Nb2O5 (C2/m), Pt substituting for Nb, 1 in 8
functional: DFT (PBEsol)
net spin moment of the cell: 1 μB
largest spin moment on one atom: 0.334 μB

Ca2CrTaO6 (C2/m), neutral Cr_Ca, simulation box of 40 atoms
functional: DFT (PBEsol)
remark: not the ground state
net spin moment of the cell: 16 μB
largest spin moment on one atom: 3.135 μB

SnZnSSe, Br_Se in a sheet, 11.1% Br doping
functional: DFT (r2SCAN)
remark: doubtful
net spin moment of the cell: 0.500 μB
largest spin moment on one atom: 0.035 μB

Sr2NbN3 (C2/c), Hf_Nb, substituted fraction x = 1/4
functional: DFT (r2SCAN)
net spin moment of the cell: 1 μB
largest spin moment on one atom: 0.509 μB

HfSn4SSe9, Cl substituting for Se (site 2 of 9) in a sheet, 1 in 18
functional: AM05
remark: doubtful
net spin moment of the cell: 0.011 μB
largest spin moment on one atom: 0.001 μB

Fe3Al2Si3 (P-1), Sb_Al (15-fold site), substituted fraction x = 1/8
functional: DFT (PBEsol)
net spin moment of the cell: 2 μB
largest spin moment on one atom: 0.327 μB

CaTiGe2O7 (C2), F_O (site 2 of 4), substituted fraction x = 1/21
functional: DFT (r2SCAN)
net spin moment of the cell: 1 μB
largest spin moment on one atom: 0.443 μB

PrBi2O4I (P4/mmm), neutral v_I, simulation box of 32 atoms
functional: hybrid DFT (HSE06)
net spin moment of the cell: 7.903 μB
largest spin moment on one atom: 1.922 μB